First-principles data

formula, space group, case, method, remark, result
Sn2PtS3Se3, "P3m1, #156", "Sb(Sn) (site 2 of 2), 1 in 8", r2SCAN+rVV10, "doubtful: the moment doesn't fit the electron count, so bands are partly filled on this k-mesh", total magnetic moment per cell 0.556 Bohr magnetons; max. atomic spin moment m_s 0.085 Bohr magnetons
KGaCr2O8, "C2/m, #12", "N(O) (site 1 of 3), 1 in 24", r2SCAN+rVV10, -, total magnetic moment per cell 1 Bohr magnetons; max. atomic spin moment m_s 0.623 Bohr magnetons
Ti2WCu, "P4/mmm, #123", -, HSE06, -, density of states within about 0.4 eV of the Fermi energy 0.762 states/eV per atom
Cu6InO8, "Fm-3m, #225", -, HSE06, -, density of states within about 0.4 eV of the Fermi energy 0.325 states/eV per atom